Calculated properties

With hybrid DFT (HSE06), we obtain for TiCoNi2Ge2 (space group P4mm) a lowest optical phonon at the zone centre (negative if imaginary) of 100.3 cm⁻¹.
Calculations on AlSe<sub>2</sub> (space group P1, No. 1) with DFT (r2SCAN) yield a shear modulus (Hill average) of 16.53 GPa, a Young's modulus (Hill average) of 40.01 GPa, a Poisson's ratio (Hill average) of 0.210, a longitudinal speed of sound in a polycrystal of 3.365 km/s and a transverse speed of sound in a polycrystal of 2.038 km/s.
Calculations on Li<sub>2</sub>CuSbS<sub>4</sub> (space group Pc, No. 7) (+1% (001) biaxial strain) with hybrid DFT (HSE06) yield an onset of strong absorption (10 per μm) of 2.453 eV, a reflectance at 589 nm of 22.48 %, a refractive index at 589 nm of 2.804, an extinction coefficient at 589 nm of 0.010, a refractive index at 193 nm of 2.543 and an extinction coefficient at 193 nm of 0.662.
Calculations on Mg2Sc2Pt3 (space group R-3m) (+3% biaxial strain in the (0001) plane, other dimensions held) with DFT (r2SCAN) yield a density of states within about 0.2 eV of the Fermi level of 0.562 states/eV per atom and a mean in-plane stress, positive in tension of 6.888 GPa.
Calculations on TiTa<sub>2</sub>Nb<sub>4</sub> (space group C2/m, No. 12) with DFT (r2SCAN) yield a mean distance from the Nb site to its 14 nearest neighbours of 3.046 Å.
Calculations on C<sub>4</sub>H<sub>8</sub>N<sub>2</sub>O<sub>2</sub>Se (space group P-1, No. 2) with rVV10 yield a volume of 9.6 Å³ per atom.
With evGW0@PBEsol, we obtain for Rb<sub>2</sub>Ag<sub>2</sub>HfS<sub>4</sub> (space group C222, No. 21) a theoretical band gap of 3.13 eV.
With CAM-B3LYP, we obtain for ordered CuAl<sub>0.5</sub>In<sub>0.5</sub>O<sub>2</sub> (space group R-3m, No. 166) a volume of 11.9 Å³ per atom.
With OFR2, we obtain for Hf<sub>3</sub>C<sub>2</sub> (space group P-3m1, No. 164) a density of states within about 0.2 eV of the Fermi level of 0.509 states/eV per atom.
Calculations on Ga<sub>4</sub>Bi<sub>3</sub>Sb (space group I4mm, No. 107) with hybrid DFT (HSE06) yield a density of states within about 0.2 eV of the Fermi level of 0.180 states/eV per atom.
With DFT (LDA), we obtain for AlN (space group R3m, No. 160) a theoretical band gap of 3.77 eV. In experiments on AlN (phase not stated), the band gap is 6.2 eV (extrapolated to 0 K, Varshni fit).
Calculations on CuNiPt<sub>2</sub> (space group P-1, No. 2) with HSEsol (remark: doubtful) yield a net magnetic moment of 0.40 μB per atom.
With DFT-PBEsol, we obtain for CoNiSn<sub>6</sub> (space group R-3, No. 148) a formation energy of -0.05 eV per atom.
Calculations on Co<sub>9</sub>InSn<sub>2</sub> (space group P-3m1, No. 164) (lattice fixed to that of Co<sub>9</sub>AuSn<sub>2</sub>) with hybrid DFT (HSE06) yield a density of states within about 0.4 eV of the Fermi level of 0.318 states/eV per atom, a spin polarisation near the Fermi level of -32.03 % and a largest spin moment on one atom of 2.122 μB.
Calculations on ordered In<sub>0.375</sub>Ga<sub>0.625</sub>Se<sub>0.625</sub>S<sub>0.375</sub> (space group P3m1, No. 156) (P = 1 GPa) with PET-MAD-S 1.6+D3(BJ) (machine-learned potential) yield a volume of 24.3 Å³ per atom.
With rVV10, we obtain for HfTeSe<sub>4</sub> (space group P2/m, No. 10) a formation energy of -0.61 eV per atom.